Computed values

With r2SCAN, harmonic, we obtain for Nb11RuSi24 (C222) (element: Ru) a square root of the one-axis MSD of ruthenium atoms at 298 K calculated with the r²SCAN functional of 0.067 angstrom.